Calculated properties

r2SCAN+rVV10 run on K6ZnBi5 (space group Pmmn), (011) surface, ending in KBi over K finished: work function φ = 2.71 eV
r2SCAN+rVV10 run on Nb2Te3 (space group C2/m), (201) surface, ending in Nb over Te, half a plane of Te and Te finished: work function φ = 3.90 eV
r2SCAN run on Pt2Y7Se2 (space group Imm2, no. 44), (010) surface plane, YSe2-terminated, with Y beneath finished: work function φ = 3.24 eV
r2SCAN run on ZrB12 (space group Fm-3m, no. 225), (100) surface plane, terminated by 4 B, with 4 B beneath finished: work function φ = 4.87 eV